First-principles data

According to r2SCAN with semicore states, a Zn atom (bonded to 4 O at 1.95 to 2.09 Å) in InGaZnO4 in a low-density amorphous state at 4.75 g/cm³ (quenched, defect-free, sample ID 5) (remark: such values missed their lab check; a learned potential made the glass) has a zinc-67 quadrupolar coupling C_Q of 24.2 MHz. At the LAK on r2SCAN geometries level, a Zn atom (bonded to 5 O; 2.77 Å from the defect) at interstitial H (charge -1; as a hydroxyl; nearest metals In at 2.3 Å, In at 2.7 Å, Zn at 2.8 Å, In at 2.8 Å and Zn at 3.0 Å) in amorphous In-Zn mixed oxide with a molar In-to-Zn ratio of 1:1 (remark: such values missed their lab check; a learned potential made the glass; it may ionize in a larger cell; metals trap two of the electrons, and in HSE06 such forms are almost never as stable as charge +1; includes a lasting rearrangement of the glass) shows a zinc-67 quadrupolar coupling C_Q of -11.0 MHz.